Simulation summary

| Formula | Space group | Theory | Offset of the lowest direct gap above the band gap, calculated with the optimally tuned hybrid [eV] |
|---|---|---|---|
| MgAl2Te4 | I-4 | an optimally tuned hybrid (PBE-based, with a spin-orbit correction) | 0.03 |
| PbAs2O6 | P-31m | an optimally tuned hybrid (PBE-based, with a spin-orbit correction) | 0.37 |
| orthorhombic Sb4Se3S3 | Pmc21, #26 | an optimally tuned hybrid (PBE-based, with a spin-orbit correction) | 0.10 |
| rhombohedral NbBiBa2O6 | R-3, #148 | an optimally tuned hybrid (PBE-based, with a spin-orbit correction) | 0.03 |